BaSrPb2O6 (Imm2) was studied in DFT-r2SCAN, where its a equals 6.007 Å, its unit-cell parameter b equals 8.461 Å, its c-axis lattice parameter equals 6.059 Å, its calculated density equals 7.930 g/cm3 and its average nearest-neighbour interatomic distance equals 2.254 Å.

Ce₂MnN₂Cl₂ (I4/mmm) was studied in DFT-PBEsol, where its a equals 3.732 Å, its c-axis lattice parameter equals 16.11 Å, its calculated density equals 6.423 g/cm3 and its average nearest-neighbour interatomic distance equals 2.369 Å.